GeSe glass, reaction Ge-Se + NH3 → Ge-NH2 + H-Se of one molecule with one Ge-Se bond, at one 2.43 Å bond picked for a low transition state, with the attacked Ge bonded to 2 Se and 2 Ge, and the leaving Se to 2 Ge at an angle of 94° to the bond
functional: r2SCAN+rVV10
remark: a learned potential made the glass; the highest of 2 saddles
calculated HOMO–LUMO gap of the transition-state cell at Γ: 0.79 eV

Si₂₈B₆P₄O₇₅ model of BPSG with three B and two P for every 14 Si, reaction Si-O + CH3OH → Si-OCH3 + H-O of one molecule with one Si-O bond, at one 1.6 Å bond picked as typical, with the attacked Si bonded to 4 O, and the leaving O to 2 Si at an angle of 138° to the bond
functional: PBE0-D3(BJ) on r2SCAN+rVV10 geometries
remark: the glass is a bond-switching model; a higher saddle may lie on the way
calculated HOMO–LUMO gap of the transition-state cell at Γ: 7.55 eV